Computed values

splitting of an adsorbed NHNH molecule into 2 NH adspecies on Rh(211) by non-spin-polarized r2SCAN+rVV10//rev-vdW-DF2 (remark: the same calculation in rev-vdW-DF2 missed its lab check; these minima needn't be the lowest) → forward activation energy from the local minimum immediately preceding the transition state 0.478 eV, reverse activation barrier from the local minimum immediately after the transition state 1.328 eV
surface reaction SiH2F_ads → SiHF_ads + H_ads on single-crystal Mo(321) by non-spin-polarized r2SCAN+rVV10//rev-vdW-DF2 (remark: the same calculation in rev-vdW-DF2 missed its lab check; these minima needn't be the lowest) → forward activation energy from the local minimum immediately preceding the transition state 0.070 eV, reverse activation barrier from the local minimum immediately after the transition state 0.451 eV
reaction CHNH2* → CHNH* + H* on β-Mo2N(001) by non-spin-polarized r2SCAN+rVV10//rev-vdW-DF2 in VASP (remark: the same calculation in rev-vdW-DF2 missed its lab check; these minima needn't be the lowest) → forward activation energy from the local minimum immediately preceding the transition state 0.799 eV, reverse activation barrier from the local minimum immediately after the transition state 1.337 eV
reaction SiF3CH3* → SiF2CH3* + F* on CsCl-type RuSi(110) by non-spin-polarized r2SCAN+rVV10//rev-vdW-DF2 (remark: the same calculation in rev-vdW-DF2 missed its lab check; these minima needn't be the lowest) → forward activation energy from the local minimum immediately preceding the transition state 1.178 eV, reverse activation barrier from the local minimum immediately after the transition state 0.236 eV